Computed values

monoclinic Cu2LaO4Y (space group P2/m, no. 10); r²SCAN; average distance between La and its 6 nearest neighbours: 2.426 Å; average distance between Y and its 6 nearest neighbours: 2.303 Å